Simulation summary

the gas-phase reaction Ga(OAc) → Ga + OAc by a collision-limit estimate on CCSD(T)//PBE0-D3(BJ) (remark: not checked against measurements; the program warned about an electronic state) -> log10 k_∞ (s⁻¹), upper bound, 200 °C -34.2, log10 k_∞ (s⁻¹), upper bound, 300 °C -25.4, log10 k_∞ (s⁻¹), upper bound, 400 °C -19.1
AlN with dual cation substitution by Li (8.33%) and P (8.33%) in the layered-hexagonal (h-BN-type) phase, layers held planar, 0 GPa, Al₄₀Li₄P₄N₄₈ quasirandom supercell, single configuration by r2SCAN+rVV10 -> ECN of N 4.3, mean N bond length 1.909 Å
bare Rh(111), band of the Rh-F stretch of F bonded to Mo and Rh (mixed with the skeletal bend at Mo bonded to five F and three Rh; 2 modes per cell) at the reacting site after the step MoF6 → MoF5* + F*, 1.0 nm² cell by r2SCAN+rVV10 (remark: such values missed their lab check in r2SCAN+rVV10; the product may have lower forms) -> lowest harmonic normal-mode frequency within the band 316 cm-1, max. harmonic freq. in the band 346 cm-1
OH-terminated α-cristobalite SiO₂(101) with 4.9 OH nm⁻² as single silanols, reaction O-SiH(NMe2)2* + OH → O-SiH(NMe2)(OH)* + NMe2 (ligand's substitution by a radical; following O-H* + SiH(NMe2)3 → O-SiH(NMe2)2* + HNMe2; the grafted Si is bonded to one O of the surface), cell area 1.63 nm² by HSE06-D3(BJ)//r2SCAN+rVV10 with a ωB97M-V cluster correction (remark: not checked against measurements) -> ΔE from infinitely separated reactants to infinitely separated products -1.43 eV, ΔE (separated reactants → adsorbed products, before desorption) -2.15 eV, ΔE_des (gaseous product) 0.73 eV
conversion of H₂O and Si(OH)₃(PH₂) to Si(OH)₄ and PH₃ in an aqueous medium, 1 M undissociated species in pure water, implicit solvent only by LC-ωPBE-D3(BJ)/SMD//B3LYP-D4 (remark: checked against only a few measurements) -> Gibbs free energy change for the reaction at 25 °C -88.5 kJ mol⁻¹
zirconium disilicide (ZrSi₂) (space group #63), B at an interstitial site, B replaces Si and the displaced Si goes off-lattice (lowest-energy site), 3 Si neighbours, vs. α-rhombohedral B by RPBE on rescaled r2SCAN geometries (remark: not checked against measurements) -> heat of solution without zero-point correction 2.36 eV
C-type yttria, Y vacancy defect next to H at an interstitial site, charge -1, spin 1/2, on the Y site with 6 O at a mean 2.28 Å, about C1 symmetry, nucleus: O with 4 Y at 2.28 to 2.35 Å, 2.81 Å from the atom with the most spin by DD-PBE0 on HSE06 geometries (remark: this charge is never the stable one) -> isotropic ¹⁷O HFCC -13.5 MHz, anisotropic part b of the ¹⁷O hyperfine interaction (A∥ = a_iso + 2b) -10.5 MHz, integrated spin magnetization in the atom's Voronoi volume 0.059 electrons
perovskite-type SrZrO₃ with 2 La and 1 vacancy, both on the Sr sublattice, per 8 formula units, lowest-energy configuration found, zero stress, space group Pm by DFT-PBEsol (remark: not checked against measurements) -> calculated E_gap 3.76 eV
a-Ga-Zn-O (cation ratio Ga:Zn = 5:1), O atom (bonded to 1 Ga and 2 Zn; 3.55 Å from the defect) at an O vacancy (charge 0; the missing O was bonded to 3 Ga; nearest metals Ga at 1.5 Å, Ga at 1.6 Å, Ga at 2.3 Å, Ga at 3.4 Å and Ga at 3.4 Å) by DFT-r2SCAN (remark: not checked against measurements; a learned potential made the glass; with the core hole its sign may differ) -> initial-state chemical shift of the O 1s binding energy from its mean in the defect-free film -0.32 eV, initial-state contribution to the O 1s binding energy shift, referenced to the same atom with no defect present 0.04 eV
alpha-quartz GeO2 (space group P3121), Al on Ge's site next to P on Ge's site, charge +1, spin 1/2, about C1 symmetry, nucleus: Ge with 4 O at 1.72 to 1.75 Å, 3.48 Å from the atom with the most spin by PBEsol on HSE06 geometries (remark: HSE06, which gave the structure, may spread the hole too far; the isotropic part lacks core polarization) -> isotropic component of the germanium-73 hyperfine tensor 2.74 MHz, ⁷³Ge dipolar hyperfine constant T (A∥ = a_iso + 2T) -0.07 MHz
monoclinic HfO2 (space group P21/c), Ba on Hf's site next to W on Hf's site, charge +1, spin 1/2, about C1 symmetry, nucleus: W with 7 O at 1.79 to 2.25 Å, part of the defect, 4.68 Å from the atom with the most spin by DFT-HSE06 (remark: transition-metal guests' couplings missed their lab check; a lower, rearranged state exists; the PAW potential made test molecules' isotropic parts too large; the isotropic part lacks core polarization; in a test radical the isotropic part was over 25% off the all-electron value) -> isotropic component of the ¹⁸³W hyperfine interaction -0.20 MHz
monoclinic gallium(III) oxide, substitutional N on the O site next to a Ga self-interstitial, most stable geometry for each charge state by DFT-r2SCAN (remark: its two charges lie on unlike sites or axes; one charge would lose its carrier to a band; not checked against measurements) -> (2+/0) CTL above the VBM 3.21 eV, rate of change with pressure of E_T − E_V for the (+2/0) level 16 meV/GPa, linear pressure coefficient of E_CBM − ε(+2/0) 30 meV/GPa